crystal, symmetry, functional, result, expt.
zinc-blende tantalum(IV) carbide, -, DFT (PBEsol), average DOS within approximately ±0.2 eV of the Fermi level 0.359 states/eV per atom; mean Fermi velocity ⟨vF⟩ 6.966 10⁵ m/s; Voigt–Reuss–Hill shear modulus 81.74 GPa; Young's modulus (Voigt–Reuss–Hill average) 220.1 GPa; energy relative to the rock-salt phase 611.8 meV/atom, "TaC (Fm-3m): shear modulus = 221 GPa; TaC (face-centered cubic, Fm-3m): Young's modulus = 537 GPa"
Mo2HfCN2, I4/mmm, PW91, average DOS within approximately ±0.2 eV of the Fermi level 0.579 states/eV per atom, -